Computed values

## carborundum (space group F-43m, No. 216), Sc_Si at the Si core of the 90° Shockley partial dislocation, Burgers vector 1/6⟨112⟩, line along ⟨110⟩, glide plane (111), core structure: glide set, with the double-period reconstruction, one defect per 12.3 Å of line
HSE06 on r2SCAN geometries results
remark: the same calculation in r2SCAN missed its lab check in Si
binding energy to the dislocation (positive if they attract, Fermi level 0.64 eV above the valence band): 3.47 eV
binding energy to the dislocation (positive if they attract, Fermi level 2.23 eV above the valence band): 1.48 eV